First-principles data

* tetragonal MgCu$_{2}$GeO$_{4}$ (I$\bar{4}$): DFT-PBEsol volume 11.7 Å³/atom
* triclinic Si$_{2}$MoWO$_{10}$ (P$\bar{1}$): r2SCAN+D3(BJ) volume 12.3 Å³/atom
* trigonal HfNb$_{3}$Ti$_{2}$N$_{6}$ (P3m1): DFT-HSE06 volume 10.3 Å³/atom
* triclinic AgInSnTeSe₃ (P1, triclinic): MACE-MPA-0+D3(BJ) (machine-learned potential) volume 29.0 Å³/atom
* monoclinic RbBiO$_{2}$ (C2/c): DFT-PBEsol volume 21.0 Å³/atom
* monoclinic Gd$_{2}$La$_{2}$O$_{3}$N (Pm): SevenNet-l3i5 (machine-learned potential) volume 16.1 Å³/atom
* rhombohedral CaZnPH (R$\bar{3}$m): DFT-PBEsol volume 16.1 Å³/atom
* hexagonal ScTi$_{3}$ (P6$_{3}$/mmc): CHGNet 0.3.0 (machine-learned potential) volume 18.6 Å³/atom
* Li4MgZn3As4 (P-43m): DFT-PBEsol volume 17.6 Å³/atom
* cubic Ta$_{2}$NbIr (Fm$\bar{3}$m): mBEEF volume 16.1 Å³/atom
* NbRuMo2 (P4/mmm): DFT (LDA) volume 15.0 Å³/atom
* tetragonal ordered Hg$_{0.6}$Zn$_{0.4}$Te (I$\bar{4}$m2), +1.2% axial strain in the [001] direction: BEEF-vdW volume 35.0 Å³/atom
* CdMg4S4Se (I-4m2): SevenNet-0 (machine-learned potential) volume 24.5 Å³/atom
* rhombohedral RuNi$_{4}$ (R$\bar{3}$m): DFT-PBEsol volume 11.2 Å³/atom
* orthorhombic Ti$_{3}$ZnAl$_{2}$ (Cmmm): TM volume 15.5 Å³/atom
* monoclinic Ti$_{2}$Au$_{3}$ (C2/m): HSEsol volume 16.4 Å³/atom